Compound & Case & Theory & Remark & Quadrupole coupling C_Q of ⁶⁷Zn [MHz] & Field-gradient asymmetry η \\
\hline
amorphous InGaZnO4 & Zn atom (bonded to 4 O at 1.93 to 2.18 Å), defect-free, quenched sample 1 & DFT (r2SCAN) & such values missed their lab check; a learned potential made the glass & 23.4 & 0.64 \\